DFT results

At the r2SCAN level, the (0001) surface of YMg$_{4}$Te$_{6}$ in P-3m1, trigonal shows an electron work function of 5.99 eV.
At the r2SCAN level, the (0001) surface of Tc$_{3}$RuO in P-3m1, trigonal shows an electron work function of 7.24 eV.
According to PBEsol, the (001) surface of Y$_{6}$Hf$_{12}$Ga$_{4}$N$_{9}$ in C2/m, monoclinic has an electron work function of 3.12 eV.
At the r2SCAN level, the (122) surface of Mn2FeRh4Sn in Pmmn shows an electron work function of 4.53 eV.
At the r2SCAN level, the (211) surface of Mo5Ge3 in I4/mcm shows an electron work function of 4.55 eV.
At the r2SCAN level, the (100) surface of PtCu in Fd-3m, cubic shows an electron work function of 5.23 eV.
At the r2SCAN+rVV10 level, the (001) surface of CeNi$_{3}$ in Pmma, orthorhombic (non-spin-polarized) shows an electron work function of 3.60 eV.
According to r2SCAN, the (221) surface of Pd$_{2}$ZnAl in Fm-3m, cubic has an electron work function of 4.51 eV.
According to r2SCAN, the (11-22) surface of LaNi$_{2}$Rh$_{3}$ in P6/mmm, hexagonal (non-spin-polarized) has an electron work function of 4.01 eV.
At the r2SCAN+rVV10 level, the (0001) surface of Cs$_{4}$Zr$_{9}$N$_{12}$ in P-3, trigonal shows an electron work function of 1.91 eV.
According to r2SCAN, the (110) surface of TaW2Mo2 in P4/nmm has an electron work function of 4.67 eV.
At the r2SCAN+rVV10 level, the (110) surface of D022 VAl$_{3}$ in I4/mmm, tetragonal shows an electron work function of 4.13 eV.
At the r2SCAN level, the (110) surface of TiV$_{2}$Tc$_{2}$ in P4/mmm, tetragonal shows an electron work function of 4.58 eV.
According to r2SCAN, the (001) surface of VRu$_{2}$Ir in Cmcm, orthorhombic has an electron work function of 4.67 eV.
At the r2SCAN level, the (110) surface of TaPd$_{2}$ in Cmcm, orthorhombic shows an electron work function of 3.88 eV.
At the r2SCAN level, the (10-14) surface of CsYSc$_{2}$Te$_{4}$ in R-3m, rhombohedral shows an electron work function of 3.00 eV.
At the r2SCAN level, the (10-10) surface of TiMo$_{3}$C$_{4}$ in P-3m1, trigonal shows an electron work function of 4.01 eV.
At the r2SCAN+rVV10 level, the (10-12) surface of Rh2Bi in P63/mmc shows an electron work function of 4.31 eV.
According to r2SCAN, the (151) surface of Pt$_{3}$CuAl in Cmcm, orthorhombic has an electron work function of 5.21 eV.
At the r2SCAN level, the (110) surface of Cu$_{2}$NiAl in F-43m, cubic (non-spin-polarized) shows an electron work function of 4.86 eV.
At the r2SCAN level, the (001) surface of Ga$_{2}$Al$_{7}$ in P4/mmm, tetragonal shows an electron work function of 4.41 eV.
At the r2SCAN level, the (20-21) surface of LaNi$_{2}$Ru$_{3}$ in P6/mmm, hexagonal shows an electron work function of 3.74 eV.
At the r2SCAN+rVV10 level, the (10-13) surface of Hf$_{2}$S in P6$_{3}$/mmc, hexagonal shows an electron work function of 3.80 eV.
At the PBEsol level, the (001) surface of Pt$_{2}$AlGe in P2$_{1}$/c, monoclinic shows an electron work function of 4.52 eV.